otherwise H-covered diamond(110), reaction PH3(g) → PH2* + H* (dissociative adsorption) at two bonded surface atoms (bare C and bare C), 1.07 nm² cell by RPBE//r2SCAN+rVV10 (remark: not checked against measurements) → E_ads before reaction (negative = bound) 0.09 eV, reaction energy from separated reactants to product -1.47 eV
OH/4H-SiC(0001) (1 ML, Si on-top sites), band of the torsion of OH bonded to Si (mixed with the motion of the slab's own bonds; 2 modes per cell) at the reacting site before the step O-H* + MoO2Cl2 → O-MoO2Cl* + HCl, 1.0 nm² per periodic cell by rev-vdW-DF2 (remark: an idealized termination; less sure, as it couples to atoms that were held) → intensity-weighted mean harmonic frequency 611 1/cm
amorphous InGaO_x (In/Ga = 2/1), Ga atom (bonded to 5 O; 3.07 Å from the defect) at an O vacancy with one H 2.8 Å away (charge -1; as H on metal; the missing O was bonded to 2 In and 2 Ga; the metals nearest to the vacant site are In at 1.8 Å, Ga at 1.9 Å, In at 2.2 Å, Ga at 2.5 Å and Ga at 3.6 Å) by LAK on r2SCAN geometries (remark: such values missed their lab check; a learned potential made the glass; metals trap two of the electrons, and in HSE06 such forms are almost never as stable as charge +1; includes a lasting rearrangement of the glass) → ⁷¹Ga quadrupole coupling C_Q (eQV_zz/h) -12.4 MHz
monoclinic ZrO₂, C_O–Y_Zr complex, charge +3, at a 3-fold site of O, C1 symmetry, local vibrational mode: the highest of 3, mainly a stretch of O-C by HSE06 at r2SCAN's lattice (remark: its lab check passed, but had no case like this) → harmonic wavenumber 1366 1/cm
boron-doped R3m InGaZnO₄ with a dopant concentration of 3.1×10²¹ cm⁻³ (25% of the zinc sites), non-SOC calculation, crystal with distinct Ga and Zn layers, ordered array of charge-neutral dopants, local symmetry Cs, undoped lattice constants from r2SCAN by HSE06 on r2SCAN geometries (remark: not checked against measurements; the host is distorted throughout the cell; another form is close in energy, and other methods may prefer it) → εF − εc 2.014 eV
GaAlSb₂ (space group P4̄m2, #115), point defect Ba_Ga, alloy with ordered site occupancies by r2SCAN+rVV10 → shortest Ba–Sb separation, defect charge 0 3.20 Å, displacement of Ba from the lattice site in charge state 0 1.19 Å, shortest Ba–Sb separation, defect charge -1 3.17 Å, displacement of Ba from the lattice site in charge state -1 1.31 Å
alpha-Al₂O₃ (space group R3̄c, #167), Ca_Al–Cl_O complex, charge +1, spin 1/2, about C1 symmetry, nucleus: Al with 6 O at 1.85 to 1.97 Å, 1.87 Å from the atom with the most spin by PBEsol on HSE06 geometries (remark: the isotropic part lacks core polarization) → isotropic ²⁷Al HFCC -10.1 MHz, b(²⁷Al) = (A∥ − A_iso)/2 0.64 MHz
a shorted capacitor of wurtzite AlN (0001) between WSi2(110) electrodes, 8 cation planes thick, tetragonal WSi2 strained to fit the film, abrupt single-domain model, polarized from bottom to top, with one N moved from the film's outermost layer into the electrode at the top interface, one per 75 Å², neutral cell, planes counted from the interface that the polarization points away from by r2SCAN+rVV10 (remark: not checked against measurements; an electrode reconstructed) → local band energy relative to EF in cation plane 1, with the defect minus without 0.02 eV, local band energy relative to EF in cation plane 2, with the defect minus without 0.01 eV, local band energy relative to EF in cation plane 3, with the defect minus without -0.01 eV, local band energy relative to EF in cation plane 4, with the defect minus without -0.02 eV, local band energy relative to EF in cation plane 5, with the defect minus without -0.04 eV, local band energy relative to EF in cation plane 6, with the defect minus without -0.06 eV
breaking of the Si-N bond in a cluster model of SiCN, SiF₃-NHSi(CH₃)₃, on reaction with H₃PO₄ in the aqueous phase, with 3 extra explicit water molecules and 1 M etchant, via an associative route by r2SCAN-D4/SMD//B3LYP-D4 (remark: this method missed its lab check; the change with temperature is unreliable; rough, as its top isn't a saddle; ωB97M-V's Si-N barriers are far below those from measured etch rates) → per-bond log10 TST rate (rate in s⁻¹) for 1 M etchant at T = 80 °C 3.8, per-bond log10 TST rate (rate in s⁻¹) for 1 M etchant at T = 160 °C 5.6
amorphous InGaO_x (In/Ga = 1/1), O atom (bonded to 1 In and 3 Ga; 3.90 Å from the defect) at interstitial H (charge +1; as a hydroxyl; nearest metals Ga at 2.4 Å, In at 2.6 Å, In at 2.6 Å, In at 2.7 Å and In at 2.9 Å) by LAK on r2SCAN geometries (remark: such values missed their lab check; a learned potential made the glass) → nuclear quadrupole coupling constant C_Q of ¹⁷O 3.23 MHz
gaseous PMe2Ph, name: dimethyl(phenyl)phosphine by CCSD(T)//ωB97X-D3(BJ) (remark: not checked against measurements) → VIE 8.21 eV, adiabatic ionization energy 7.52 eV
Mo₃Si (space group Pm3̄n, #223), beryllium diffusion by exchange with a vacancy, on the Mo sublattice, in a pair with one Mo vacancy by PBEsol on r2SCAN geometries (remark: not checked against measurements) → vacancy–solute binding energy, positive for attraction 0.04 eV
Fd-3m diamond doped to a level of 2.8×10²¹/cm³ by replacing 1.56% of its C with In, periodic dopants in the neutral charge state, lattice vectors of the r2SCAN-relaxed undoped host, spin-orbit effects omitted by DFT (r2SCAN) (remark: not checked against measurements; one dopant per cell can't show mixed charge states) → free-carrier-to-dopant ratio n_free/N_dop (carriers in host bands) 0.00
AlN(101̄0) fully terminated with NH₂ on the top Al atoms and H on the top N atoms, one per atom, recoil ejection of Al(NH2) from the surface, Al(NH₂) launched as a whole along the outward normal, its Al having 3 bonds to surface N and lying 2.49 Å below the outermost atom, 0.93 nm² surface cell, T = 0 K by r2SCAN+rVV10 on r2SCAN geometries (remark: not checked against measurements) → rigid separation energy of neutral Al(NH₂) from the surface (no atoms relaxed) 9.95 eV
missing N atom near the interface of a Si₂N₂O film on Si(001), 0.2 Å from interface 1 into the Si, bonded to 3 Si atoms by TASK (remark: one site in one model; the defect moves or rebonds away from this site; the same calculation in HSE06 missed its lab check) → ε(+1/0) − E_VBM, Si 0.36 eV
pristine InP(110), reaction Zn(C2H5)2(g) → ZnC2H5* + C2H5* (dissociative adsorption; ZnC2H5 goes to the P atom and C2H5 to the In atom) at two top atoms that face each other across a trough (bare In and bare P), A_cell = 1.47 nm² by RPBE//r2SCAN+rVV10 (remark: not checked against measurements) → adsorption energy E_ads of the reactant (negative = exothermic) 0.36 eV, reaction energy ΔE (separated reactants → product) -0.09 eV
β-Si₃N₄(0001) terminated with 6.0 NH₂ and 6.0 NH groups per nm², reaction N-SiH2(NEt2)* + NH3 + NH3 → N-SiH2(NH2)* + HNEt2 + NH3 (co-reactant's ligand exchange; following N-H* + SiH2(NEt2)2 → N-SiH2(NEt2)* + HNEt2; the grafted Si is bonded to one NH of the surface), A_cell = 1.50 nm² by transition-state theory on rev-vdW-DF2//r2SCAN+rVV10 (remark: r2SCAN+rVV10 missed its lab check on barriers) → log10 k for the surface reaction of the adsorbed reactant (k in s⁻¹, 100 °C) -5.6, log10 k for the surface reaction of the adsorbed reactant (k in s⁻¹, 200 °C) -2.7, log10 k for the surface reaction of the adsorbed reactant (k in s⁻¹, 300 °C) -0.9, log10 k for the surface reaction of the adsorbed reactant (k in s⁻¹, 400 °C) 0.4
Cu2Al3 (space group P-3m1), free-standing 0.47 nm diameter [2-1-10] nanowire, 5 atoms per repeat, as Al3Cu2, 300 K, current along the wire by RPBE on rescaled r2SCAN geometries (remark: not checked against measurements; run without spin, though it may be magnetic) → ballistic conductance Gb 2.89 G₀, ballistic Landauer conductance per cross-sectional area G/A 1.22 ×10¹⁵ S/m², ballistic conductance per unit area relative to bulk 2.00, σ/σ_bulk (same constant τ) 1.47
CdTe, point defect V_Te, M_tot = 1 μ_B at q = +1, M_tot = 0 μ_B at q = 0 by HISS (remark: one charge is never the lowest (negative U); one vibration describes it poorly; from an extrapolated curve; such barriers missed their lab check, and real ones can be far lower) → hole capture barrier Eb (classical, CCD, initial charge state q = 0) 0.01 eV
Cu (space group Fm-3m), Zr-Cl pair (Zr on Cu's site and Cl on Cu's site), 108-site supercell by RPBE on rescaled r2SCAN geometries (remark: not checked against measurements; only an order of magnitude, with no vibrational entropy) → log₁₀ K_pair at 100 °C (dilute-limit equilibrium ratio of pair concentration to the product of isolated-solute concentrations, all per host atom) 5.2, log₁₀ K_pair at 400 °C (dilute-limit equilibrium ratio of pair concentration to the product of isolated-solute concentrations, all per host atom) 3.4
amorphous 1:4:1 indium-gallium-zinc oxide, Zn atom (neighbours O at 1.94, 1.96, 2.01, 2.14 and 2.23 Å; nearest metal Ga at 2.75 Å), defect-free quenched configuration #6 by r2SCAN ΔSCF (remark: not checked against measurements; a learned potential made the glass) → core-electron binding energy shift ΔCEBE of Zn 2p from the Zn mean in the defect-free film -0.09 eV
interstitial Zn near the interface in model 2 of a-SiO₂ on a-InGaZnO₄, 3.9 Å into the amorphous SiO2 from interface 2, bonded to 3 O at charge +2, unbonded at charge 0 by hybrid DFT (HSE06) (remark: one site in one model) → net spin polarization N↑ − N↓ in charge state +1 1 μ_B, closest-neighbor bond length of the Zn atom, to O, charge state +1 1.993 Å, IAO partial charge on Zn (charge state +1) 0.92 e, largest local magnetic moment by Hirshfeld analysis, on Zn, charge state +1 0.68 μ_B
a shorted capacitor of wurtzite Al0.67Sc0.33N (0001) between Pt(111) electrodes, 8 cation planes thick, ordered alloy with zigzag chains of the rarer cation, fcc Pt strained to fit the film, abrupt single-domain model, with Sc in place of all the outermost cations at its top interface by PBEsol on r2SCAN+rVV10 geometries (remark: not checked against measurements; a band edge may be pinned at the Fermi level; such voltages were far off in lab checks, mostly with the wrong sign) → built-in voltage Vbi (top minus bottom electron barrier, D = 0) 0.57 V
elementary step Rh(acac)(CO)₂* → Rh(CH₃C(O)CHC(CH₂)O)(CO)₂* + H* on Si-precovered Rh(211) (4.5 Si/nm²), 1.78 nm² cell, acac: acetylacetonate by RPBE//rev-vdW-DF2 → barrier height from the adsorbed reactant to the transition state 0.79 eV, saddle-point energy with respect to the gaseous reactant 0.06 eV, change in apparent activation energy relative to the clean surface, both measured from the gas phase 0.91 eV
reaction Mo(cyclo[CCHCHCHCH])(Cp)* → Mo(Cp)* + cyclo[CCHCHCHCH]* on Mo(111) by optB88-vdW//rev-vdW-DF2 (remark: this method puts whole depositions too far uphill; an adsorbate's ring lies on the surface, and has nearly left its metal) → reaction energy at infinite separation of the adsorbed species -0.36 eV
Si/Ce-codoped HfO₂ in the antipolar Pbca phase, 6.25 cation% Si and 6.25 cation% Ce, fully relaxed, single Hf₂₈Si₂Ce₂O₆₄ SQS by HSE06 on r2SCAN+rVV10 geometries (remark: not checked against measurements) → energy relative to the polar o-phase (Pca2_1) 24.0 meV per formula unit
interstitial hydrogen in amorphous indium tin zinc oxide (In:Sn:Zn = 3:1:2) by hybrid DFT (HSE06) (remark: a learned potential made the glass; not checked against measurements; only 6 of 18 sites gave a value; in r2SCAN it would probably ionise first at some sites; a larger cell would probably lower r2SCAN's barrier at most sites) → SD over sites of the lowest one-hop barrier from H on a metal to a hydroxyl, charge state -1 0.33 eV
oxygen vacancy near the interface between HfO₂ and Ga-terminated GaAs(001), 0.4 Å into the amorphous HfO2 from interface 2, the lower cation-terminated (001) face of GaAs against HfO2, at a site bonded to 2 Ga + 1 Hf by hybrid DFT (HSE06) (remark: one site in one model; this method missed its lab check) → one third of the trace of the 69Ga hyperfine tensor A, atom with the most spin, charge state -1 856.8 MHz
Al- and Nb-codoped o-HfO₂ (Pca2₁), Al at 6.25% and Nb at 6.25% of the cation sublattice, film orientation (001), biaxial strain -2%, one Hf₂₈Al₂Nb₂O₆₄ SQS, switching path: uniform, polar ↔ spacer layer swap by DFT (r2SCAN) (remark: the same calculation in r2SCAN+rVV10 missed its lab check; real films switch at far lower fields) → intrinsic coercive field from the maximum slope of the switching path, forward 17.0 MV/cm, intrinsic coercive field for backward switching, from the steepest slope of the energy path 14.9 MV/cm
HfZrO4 (space group Pc), La on Hf's site next to Si on Hf's site, polar orthorhombic phase, Hf and Zr in alternate (001) planes, charge 0, spin 1/2, about C1 symmetry, nucleus: O with 1 O at 2.09 Å, 1 Hf at 2.14 Å and 2 Zr at 2.17 to 2.26 Å, with the most spin by hybrid DFT (HSE06) (remark: a lower, rearranged state exists) → smallest-magnitude principal value of the ¹⁷O hyperfine tensor 25.1 MHz, ¹⁷O A-tensor eigenvalue of intermediate magnitude 26.2 MHz, ¹⁷O principal hyperfine coupling constant (largest in magnitude) -276 MHz, core correction A1c to the ¹⁷O Fermi-contact hyperfine coupling 86.2 MHz
amorphous Al₂O₃ layer on a bixbyite-structured In₂O₃(001) substrate, O atom (bonded to 1 W at 1.76 Å and 1 In at 2.25 Å with an angle of 146°; bonded to the added W; 0.6 Å into the bixbyite In2O3 from the interface) at W on In's site with added H (charge +4; at the interface) in a stack by hybrid DFT (HSE06) (remark: one small model of the interface; includes a wider rearrangement of the stack) → ground-state IAO charge of O -0.64 e
SH/H-terminated Ge(100)-(2×1) (one of each per dimer, all SH on the same side of the dimer row), band of the bend of SH bonded to Ge (the higher in wavenumber of 2 such; one mode per cell) at the reacting site before the step S-H* + SiMe3(NMe2) → S-SiMe3* + HNMe2, 1.3 nm² per periodic cell by DFT-PBEsol → harmonic wavenumber 713 1/cm